{"formula": "α-cristobalite SiO2(101) with 4.9 single silanols per nm²", "case": "reaction O-Ti(C5H5)(NMe2)2* + H2O → O-Ti(C5H5)(NMe2)(OH)* + HNMe2 (co-reactant's ligand exchange; following O-H* + TiCp(NMe2)3 → O-Ti(C5H5)(NMe2)2* + HNMe2; the grafted Ti is bonded to one O of the surface), 1.63 nm² cell", "xc": "transition-state theory on r²SCAN+rVV10", "remark": "this method missed its lab check on barriers; a higher saddle may lie on the way; a lower path may exist", "common logarithm of the reaction rate in s⁻¹ per open site under 1 Torr of reactant gas at 100 °C": 1.4, "common logarithm of the reaction rate in s⁻¹ per open site under 1 Torr of reactant gas at 200 °C": 1.5, "common logarithm of the reaction rate in s⁻¹ per open site under 1 Torr of reactant gas at 300 °C": 1.6, "common logarithm of the reaction rate in s⁻¹ per open site under 1 Torr of reactant gas at 400 °C": 1.7, "log10(k/s⁻¹) from the adsorbed state at 100 °C": 2.7, "log10(k/s⁻¹) from the adsorbed state at 200 °C": 4.9}
{"formula": "dangling orbital on arsenic coordinated by two Ga and one Al in the vicinity of the interface that Al2O3 forms with the As-terminated (001) surface of GaAs", "case": "1.0 Å into the GaAs from interface 2, the lower As-terminated (001) face of GaAs against Al2O3, total charge +1, reaction: among the atoms of As-H, a step that breaks As-H and forms As-H and As-As", "xc": "HISS", "remark": "one path at one site in one model; the atom ends bonded to another, not bare; not checked against measurements", "final-state energy relative to the neutral passivated site and a hole at the valence-band top of GaAs [eV]": -0.72}
{"formula": "3-layer stack of α-In2Se3-type In2S3 (fourfold side up) in AcBbA BaCcB CbAaC stacking", "case": "stacking listed bottom to top, anions in uppercase", "xc": "r²SCAN+rVV10", "remark": "not checked against measurements; rough, as the gap is nearly or fully closed", "E_b per interface [meV/Å^2]": 17.03, "potential step (top vacuum minus bottom vacuum) [mV]": 3475.4, "OOP 2D polarization (positive when pointing up) [pC/m]": 30.772}
{"formula": "single Sn adatom at an A step (with a square microfacet) of Ti(0001)", "xc": "transition-state theory on RPBE with PBEsol's prefactor", "remark": "the same calculation in r2SCAN+rVV10 missed its lab check on barriers", "per-path rate constant for interlayer hopping down the step at 25 °C [s⁻¹]": 1.5e-05, "per-path rate constant for interlayer hopping down the step at 100 °C [s⁻¹]": 0.046, "per-path rate constant for interlayer hopping down the step at 250 °C [s⁻¹]": 450, "per-path rate constant for interlayer hopping down the step at 400 °C [s⁻¹]": 72000}
{"formula": "IGZO (InGaZnO4)", "sg": "No. 10", "case": "vanadium-for-Ga substitution, Ga and Zn ordered in rows, charge 0, spin 1, about Cs symmetry, nucleus: V with 5 O at 1.89 to 2.14 Å, part of the defect and with the most spin", "xc": "DD-PBE0 on HSE06 geometries", "remark": "transition-metal guests' couplings missed their lab check; the orbital term is left out, and may be large", "isotropic part of the ⁵¹V A tensor [MHz]": -123, "⁵¹V anisotropic hyperfine coupling constant b (A_∥ = A_iso + 2b) [MHz]": 34.3}
{"formula": "osmium monosilicide (OsSi)", "sg": "No. 221", "case": "free-standing (100) nanofilm (thickness 3.09 nm), 21 atomic layers, symmetric Si termination", "xc": "PBEsol on rescaled r²SCAN geometries", "remark": "not checked against measurements", "energy ΔE above the bulk crystal at T = 0 K with diamond-phase Si as the reservoir for atoms in excess of stoichiometry [eV/atom]": 0.113, "surface energy per nominal area at 0 K (excess atoms referenced to diamond-cubic Si) [J m⁻²]": 2.20}
{"formula": "wz-ZnO with a cation-site Cd concentration of 25%", "case": "(0001) growth plane, 0% biaxial strain, disorder represented by a single quasi-random Zn36Cd12O48 supercell", "xc": "HSE06 on r²SCAN+rVV10 geometries", "remark": "this method missed its lab check", "calculated energy gap (counting any defect levels) [eV]": 2.00}
{"formula": "a free-standing (001) film of 6 cation layers cut from polar orthorhombic (Pca21) Hf0.5Zr0.5O2", "case": "polar axis c, Hf and Zr in alternate planes, 1×2 cell, with 2 × (OH⁻ added on the positive face and H⁺ added on the negative face), doped with 1 Ba for Hf and 1 O vacancy per 53 Å² cell, dopants in the middle layers", "xc": "r²SCAN+rVV10", "remark": "not checked against measurements", "mean change on doping in the bond vectors of cation layer 1, counted from the polarization's positive face [angstrom]": 0.46, "mean change on doping in the bond vectors of cation layer 2, counted from the polarization's positive face [angstrom]": 0.43, "mean change on doping in the bond vectors of cation layer 3, counted from the polarization's positive face [angstrom]": 0.42, "mean change on doping in the bond vectors of cation layer 4, counted from the polarization's positive face [angstrom]": 0.17, "mean change on doping in the bond vectors of cation layer 5, counted from the polarization's positive face [angstrom]": 0.11, "mean change on doping in the bond vectors of cation layer 6, counted from the polarization's positive face [angstrom]": 0.05}